Simulation summary

compound & method & remark & result \\
\hline
Pn-3m Cu2O(111) on P-3m1 Ba5Nb4O15(0001) & r²SCAN+rVV10 with HSE06 band edges & - & valence offset (film less substrate) 2.59 eV; conduction offset (film less substrate) 0.44 eV \\
P4/nmm WO3(001) on P-421m AgYTe2(001) & r²SCAN+rVV10 with HSE06 band edges & - & valence offset (film less substrate) -2.10 eV; conduction offset (film less substrate) -1.88 eV \\
I4/mmm WSi2(101) on R-3m Sb2Te3(0001) & r²SCAN+rVV10 & - & shortest distance across 2.48 Å; interface dipole 0.55 eV \\
RhO2 on diamond(001) & r²SCAN with HSE06 band edges & this method failed its lab check & electron barrier 3.62 eV; hole barrier 1.67 eV \\
film of Al (111) on NaF (001) & r²SCAN+rVV10 with HSE06 band edges & - & electron barrier 2.58 eV \\
P42/mnm GeO2(101) on I4/m Ga2Te5(121) & r²SCAN+rVV10 & - & work of separation 0.66 J/m²; shortest distance across 1.91 Å; interface dipole 0.59 eV \\
ML MoSe$_{2}$–Be$_{0.9}$Ba$_{0.1}$O$_{0.86}$N$_{0.1}$ interface & dielectric-dependent PBE0 & a learned potential made the glass; this method failed its lab check & calculated insulator gap 6.660 eV \\
tetragonal TiAlN$_{2}$ (001) [rock salt (100)] on hexagonal Zn (0001) & r²SCAN+rVV10 & - & work of separation 1.55 J/m²; shortest distance across 2.27 Å; contact potential -2.55 eV \\
HfO$_{2}$/largely disordered Zr$_{3}$Zn interface & r2SCAN & a learned potential made the glass & work function of the parted electrode 3.501 eV; unrelaxed work of separation 3.647 J/m² \\
Pnma SrZrO3(010) on Fm-3m Al(100) & r²SCAN+rVV10 & an idealized interface; this method failed its lab check & inverse interface capacitance with frozen ions -2.4 m²/F; added equivalent oxide thickness with frozen ions -0.8 Å \\
VPd$_{3}$ contact on Si (100) & r2SCAN & - & interface energy -0.86 J/m² \\
Si–Hf$_{0.8}$La$_{0.2}$O$_{1.9}$ interface & dielectric-dependent PBE0 & a learned potential made the glass; this method failed its lab check & calculated insulator gap 6.226 eV \\